Calculated properties

1. cubic lead selenide (100)/chalcopyrite-type CuPN2(101) heterostructure: r²SCAN+rVV10 with HSE06 band edges (remark: this method missed its lab check) conduction offset (film less substrate) -1.62 eV
2. skutterudite iridium triarsenide (110)/orthorhombic tin monosulfide (100) heterostructure: r²SCAN+rVV10 with HSE06 band edges (remark: this method missed its lab check) conduction offset (film less substrate) 0.63 eV
3. chalcopyrite CaGeN2(110)/rhombohedral GST124(0001) heterostructure: r²SCAN+rVV10 with HSE06 band edges (remark: this method missed its lab check) conduction offset (film less substrate) 3.17 eV
4. I4mm Pb2ZrTiO6(110) [perovskite (100)] on P42/nmc ZrO2(001): r²SCAN+rVV10 with HSE06 band edges (remark: this method missed its lab check) conduction offset (film less substrate) -1.01 eV
5. Pbam PbZrO3(001) on P4/nmm AgLaOS(001): r²SCAN+rVV10 with HSE06 band edges (remark: this method missed its lab check) conduction offset (film less substrate) 0.59 eV
6. trigonal titanium disulfide (0001)/tetragonal bismuth oxytelluride (112) heterostructure: r²SCAN+rVV10 with HSE06 band edges conduction offset (film less substrate) 0.36 eV
7. monoclinic Bi2Se3O10(110)/orthorhombic copper antimony disulfide (001) heterostructure: r²SCAN+rVV10 with HSE06 band edges conduction offset (film less substrate) -0.01 eV
8. Cmc21 Sr2Nb2O7(010) on I4mm Pb2ZrTiO6(110) [perovskite (100)]: r²SCAN+rVV10 with HSE06 band edges (remark: this method missed its lab check) conduction offset (film less substrate) -0.85 eV